Simulation summary

crystal & space group & case & functional & remark & result \\
\hline
AgC$_2$Rb & P4/mmm, no. 123 & in the KAgC$_2$ lattice & DD-r2SCANH & - & calculated smallest direct gap 4.694 eV \\
CaAl2O4 & Fd-3m & - & r2SCAN & - & hole mass (harmonic mean over directions) 2.785 m_e \\
Ge$_2$NbSi$_4$Ti$_2$ & C222, no. 21 & - & revTPSS & - & density of states within about 0.2 eV of the Fermi level 0.304 states/eV per atom \\
BeCd$_2$HgS$_4$ & R3m, no. 160 & - & PBEsol & - & hole mass (harmonic mean over directions) 0.295 m_e; shear modulus (Hill average) 17.80 GPa; Young's modulus (Hill average) 48.88 GPa; elastic constant C11 80.14 GPa; elastic constant C12 48.25 GPa \\
MnNi2Al & Fm-3m & - & r2SCAN+rVV10 & - & net magnetic moment 1.21 μB/atom \\
CaPb$_2$S$_3$ & P-3m1, no. 164 & - & LDA & - & elastic constant C13 49.83 GPa; elastic constant C33 101.4 GPa; elastic constant C44 54.95 GPa; Poisson's ratio (Hill average) 0.260; longitudinal speed of sound in a polycrystal 4.263 km/s; transverse speed of sound in a polycrystal 2.427 km/s \\
AuHf$_3$Ru$_2$ & P4/mmm, no. 123 & - & HSE06 & - & formation energy -0.78 eV/atom \\
IrSb3 & Im-3 & -1.6% biaxial strain in the (111) plane & r2SCAN & - & calculated smallest direct gap 0.401 eV \\
RuTi$_2$Zr$_2$ & R-3m, no. 166 & - & r2SCAN & without LO-TO splitting & highest zone-center phonon frequency 245 cm-1 \\
Co$_2$IrSi$_3$ & P4/mmm, no. 123 & - & r2SCAN & - & volume 11.3 Å³/atom \\
CsHPd$_2$ & Fd-3m, no. 227 & - & LDA & - & volume 17.3 Å³/atom \\
AuPtZn & I4mm, no. 107 & - & SCAN & - & density of states within about 0.2 eV of the Fermi level 0.288 states/eV per atom; mean Fermi velocity 9.738 10⁵ m/s \\
MgRh2AgB & P4/mmm & - & PBEsol & - & formation energy -0.25 eV/atom \\
BrCaI$_5$In$_2$Pb & P1, no. 1 & - & r2SCAN & doubtful & mean electron effective mass 0.78 m_e \\
Al$_2$GaN$_3$ & Immm, no. 71 & (010) plane strained biaxially by -0.75% & r2SCAN & - & energy relative to the unstrained cell 1.497 meV/atom; mean in-plane stress, positive in tension -3.566 GPa \\
SiTiV & P4/nmm, no. 129 & uniaxially strained by +2% along [100], zero transverse strain & r2SCAN & - & mean distance to the nearest neighbour 2.554 Å; shortest distance from V to its first shell of neighbours 2.517 Å; longest distance from V to its first shell of neighbours 2.547 Å \\
InOScYb$_2$ & P4/mmm, no. 123 & - & PBEsol & - & density of states within about 0.2 eV of the Fermi level 3.486 states/eV per atom; shear modulus (Hill average) 56.41 GPa; Young's modulus (Hill average) 137.3 GPa; elastic constant C11 157.3 GPa; elastic constant C12 25.92 GPa; elastic constant C13 56.16 GPa \\
HfRh$_4$Ta$_3$ & Cm, no. 8 & - & PBEsol & - & formation energy -0.52 eV/atom \\
InPbSb$_2$ & R-3m, no. 166 & - & PBEsol & - & formation energy 0.03 eV/atom \\
Fe$_2$GeSn & Immm, no. 71 & - & TM & - & density of states within about 0.4 eV of the Fermi level 0.664 states/eV per atom \\
AlNaO$_4$Sn & I-4, no. 82 & - & TM & - & volume 15.2 Å³/atom \\
Pt$_3$S$_2$Se$_2$Te$_2$ & P3m1, no. 156 & - & rev-vdW-DF2 & - & density of states within about 0.2 eV of the Fermi level 0.392 states/eV per atom \\
Br$_6$CaIn$_2$Pb & R3, no. 146 & - & r2SCAN & - & lattice constant a 8.029 Å; lattice constant c 19.85 Å; density 4.298 g/cm³; mean distance to the nearest neighbour 2.988 Å; mean distance from Br to its 4 nearest neighbours 3.152 Å \\
PbGeSi4 & Cm & - & PET-OMat-S (machine-learned potential) & without LO-TO splitting & highest zone-center phonon frequency 481 cm-1 \\